Calculated properties

Ca2GaBi4 (I4/mmm)
functional: r2SCAN+rVV10
C11: 90.2 GPa
C12: 22.4 GPa
C13: 27.8 GPa
C33: 63.9 GPa
C44: 17.9 GPa
C66: 11.5 GPa

hexagonal O9RbSi3Ta (P-6c2)
functional: r²SCAN
average Bader charge of Rb: 0.91 e
average Bader charge of Ta: 3.16 e
average Bader charge of Si: 3.34 e
average Bader charge of O: -1.56 e

hexagonal Hf2Mn12P7 (P-6)
functional: r²SCAN
V/N: 13 Å^3/atom

tetragonal Fe2Pd3 (I4/mmm)
functional: r²SCAN
modulus of rigidity: 66.0 GPa
E: 176 GPa
Poisson ratio: 0.34
density: 10.3 g/cm³
modulus of hydrostatic compression: 178 GPa
A^U: 0.83

SrAg3Zn (P63/mmc)
functional: r²SCAN
Fermi-level density of states: 0.38 per eV per atom

AgInZrSe3 (P21/m)
functional: r2SCAN+rVV10
Ag 4d electron count per atom (filled states): 9.7
mean energy of the filled silver 4d states measured from the valence band edge: -4.78 eV
In 5s electron count per atom (filled states): 1.9
mean energy of the filled indium 5s states measured from the valence band edge: -3.48 eV
In 5p electron count per atom (filled states): 1.0
Zr 4d electron count per atom (filled states): 2.7

Sr2ScAlO5 (Cmc21)
functional: HSE06
calculated lowest direct bandgap: 5.71 eV
calculated fundamental gap including spin–orbit effects: 5.62 eV

monoclinic Al2AuPd8 (C2/m)
functional: r²SCAN
average interband ε₂ between 800 and 2500 nm: 40

monoclinic Cl6HIr (C2/m)
functional: r2SCAN+rVV10
ω_p: 0.45 eV
Fermi velocity v_F (rms): 0.65 ×10⁵ m/s
bulk resistivity × electron mean free path: 161 ×10⁻¹⁶ Ω m²
plasma frequency along the direction where it is lowest: 0.33 eV
largest principal plasma frequency: 0.51 eV
best-axis ρλ: 128 ×10⁻¹⁶ Ω m²

tetragonal Ga4MgRh2 (P42/mnm)
functional: r²SCAN
V/N: 16 Å^3/atom

tetragonal AgInMg2 (I4/mmm)
functional: r²SCAN
formation energy: -0.1 eV/atom

orthorhombic Cu4SeTe5 (Pmmn)
functional: r²SCAN
Se 4p electron count per atom (filled states): 4.8
normalized first moment of the occupied Se 4p projected density of states about E_F: -3.30 eV

monoclinic CoN2Se2 (C2/m)
functional: r2SCAN+rVV10
remark: elastically unstable
C44: -0.6 GPa
C55: 4.9 GPa
C66: 22.8 GPa
C15: 1.8 GPa
C25: -0.6 GPa
C35: -1.6 GPa

monoclinic At5BiSr4 (C2/m)
functional: r2SCAN+rVV10
average Bader charge of Sr: 1.47 e
average Bader charge of Bi: -1.96 e
average Bader charge of At: -0.78 e

tetragonal BaLaPtSr2 (P4/mmm)
functional: r²SCAN
formation energy: -0.4 eV/atom

Gd2CBr2 (P-3m1)
functional: r2SCAN+rVV10
energy above hull (E_hull): 15 meV atom⁻¹
E_coh per atom: 5.31 eV/atom
density: 6.62 g/cm³

tetragonal AuSnTi2 (P4/mmm)
functional: r²SCAN
Bader volume averaged over Ti sites: 12.1 Å³
Bader volume averaged over Au sites: 25.1 Å³
Bader volume averaged over Sn sites: 22.7 Å³

trigonal C3N3Sn2Ti8 (P-3m1)
functional: r²SCAN
Fermi-level density of states: 0.34 per eV per atom

monoclinic C5H6O6U (P21/c)
functional: r2SCAN+SOC
spin-splitting energy ΔE (VB): 0.00 meV
valence-band spin-splitting constant: 0.00 eV Å
spin splitting Δ_CB: 0.00 meV
linear spin-splitting coefficient of the conduction band: 0.00 eV Å

monoclinic Cu2Ga3Sr2 (C2/m)
functional: r²SCAN
interband ε_2 at 3 eV: 6.5
interband ε_2 at 5 eV: 4.7

tetragonal Ag4LaY3 (P4/mmm)
functional: r²SCAN
average Bader charge of La: 1.24 e
average Bader charge of Y: 1.60 e
average Bader charge of Ag: -1.51 e

orthorhombic Co3Ir (Pmmm)
functional: r²SCAN
Co 3d electron count per atom (filled states): 7.7
normalized first moment of the occupied Co 3d projected density of states about E_F: -2.98 eV
Ir 5d electron count per atom (filled states): 8.1
normalized first moment of the occupied Ir 5d projected density of states about E_F: -3.52 eV

triclinic Al10B12Ba8O41 (P-1)
functional: r²SCAN
DOS effective mass m_d* of the conduction band: 0.55 m0
N_c at 300 K: 1e+19 cm^-3
spacing of the two lowest CBs: 0.82 eV
hole effective mass: 21 m0
hole DOS effective mass: 13 m0
300 K effective density of valence-band states N_V: 1.2e+21 cm^-3

C16H12MnN2O4 (P-1)
functional: r2SCAN+rVV10
average spin moment per Mn atom including induced moments: 5 Bohr magnetons